When SnGaBa2P (#11) is calculated with HSE06 + SOC, the intrinsic electrical conductivity divided by the relaxation time at room temperature is 0.027 ×10¹⁸ per Ω m s, the intrinsic electrical conductivity divided by the relaxation time at 600 K is 0.75 ×10¹⁸ per Ω m s and the intrinsic electrical conductivity divided by the relaxation time at 900 K is 2.7 ×10¹⁸ per Ω m s.

We ran r2SCAN + SOC on HfCu2Se3 (#12) (remark: The undoped crystal's own electrons and holes change the coefficient by 10 μV/K or more up to 10¹⁸ per cm³ at 600 K and up to 10¹⁹ at 900 K, and the second set's often at heavier doping and lower temperature too. Those values, of which some even have their sign reversed, hang on the gap, and on giving electrons and holes the same relaxation time. r2SCAN usually makes a gap too narrow. HSE06 gives these bands a gap of 1.21 eV) and found that its intrinsic electrical conductivity in the most conductive direction divided by the relaxation time at 600 K is 0.017 ×10¹⁸ per Ω m s, its intrinsic electrical conductivity in the most conductive direction divided by the relaxation time at 900 K is 0.31 ×10¹⁸ per Ω m s, its undoped electrical conductivity over relaxation time along the second principal axis at 600 K is 0.0039 ×10¹⁸ per Ω m s, its undoped electrical conductivity over relaxation time along the second principal axis at 900 K is 0.072 ×10¹⁸ per Ω m s, its undoped σ/τ along the least conducting axis at 600 K is 0.0017 ×10¹⁸ per Ω m s and its undoped σ/τ along the least conducting axis at 900 K is 0.030 ×10¹⁸ per Ω m s.

When Mo2TiSe4S2 (#156) is calculated with HSE06 + SOC, the undoped conductivity σ along lattice vector a divided by scattering time τ at room temperature is 1.7 ×10¹⁸ per Ω m s, the undoped conductivity σ along lattice vector a divided by scattering time τ at 600 K is 5.6 ×10¹⁸ per Ω m s and the undoped conductivity σ along lattice vector a divided by scattering time τ at 900 K is 10 ×10¹⁸ per Ω m s.

We ran r2SCAN + SOC on Nb8SrO14 (#55) (remark: The undoped crystal's own electrons and holes change the coefficient by 10 μV/K or more up to 10¹⁸ per cm³ at 300 K, up to 10²⁰ at 600 K and up to 10²¹ at 900 K, and the second set's often at heavier doping and lower temperature too. Those values, of which some even have their sign reversed, hang on the gap, and on giving electrons and holes the same relaxation time. r2SCAN usually makes a gap too narrow. HSE06 gives these bands a gap of 0.92 eV) and found that its undoped conductivity σ along lattice vector a divided by scattering time τ at room temperature is 0.0016 ×10¹⁸ per Ω m s, its undoped conductivity σ along lattice vector a divided by scattering time τ at 600 K is 0.17 ×10¹⁸ per Ω m s, its undoped conductivity σ along lattice vector a divided by scattering time τ at 900 K is 0.87 ×10¹⁸ per Ω m s, its conductivity-to-relaxation-time ratio (undoped, b direction, 300 K) is 0.0018 ×10¹⁸ per Ω m s, its conductivity-to-relaxation-time ratio (undoped, b direction, 600 K) is 0.19 ×10¹⁸ per Ω m s and its conductivity-to-relaxation-time ratio (undoped, b direction, 900 K) is 0.92 ×10¹⁸ per Ω m s.